{"formula": "trigonal Al3Ni2Co(10-10) slab", "sg": "P-3m1", "case": "film 3.5 angstroms in thickness", "xc": "DFT-PBEsol", "mean distance to the closest neighbouring atom [Å]": 2.347, "extent of the slab's atomic coordinates along the surface normal [Å]": 2.364, "separation of the closest pair of atoms [Å]": 2.303}
{"formula": "monoclinic Al3YN4", "sg": "Cm", "xc": "MACE-MPA-0 (machine-learned potential)", "mean atomic volume [Å³ per atom]": 12.5}
{"formula": "rhombohedral Si3C(11-20) slab", "sg": "R3m", "case": "film 6.6 angstroms in thickness", "xc": "PET-MAD-S 1.6 (machine-learned potential)", "γ_surf [J/m²]": 1.05}
{"formula": "PbSnO2", "sg": "Pmm2", "xc": "rVV10", "E_f [eV per atom]": -1.35}
{"formula": "ScInO3", "sg": "R32", "case": "neutral In interstitial, 40-atom cell, from the pure elements", "xc": "PET-OMat-S (machine-learned potential)", "formation enthalpy [eV]": 5.58}
{"formula": "monoclinic Cu5Ni", "sg": "C2/m", "xc": "DFT (LDA)", "D(E) averaged from about 0.2 eV below to about 0.2 eV above E_F [states/eV per atom]": 0.411}
{"formula": "orthorhombic CdSrBa4O6", "sg": "Pmmm", "xc": "PBE+D3", "electron band mass [m0]": 0.44}
{"formula": "monoclinic Co4ZrCaSi4", "sg": "C2/m", "case": "neutral silicon vacancy defect (site 1 of 2), supercell size: 30 atoms", "xc": "DFT-r2SCAN", "D(E) averaged from about 0.4 eV below to about 0.4 eV above E_F [states/eV per atom]": 0.564}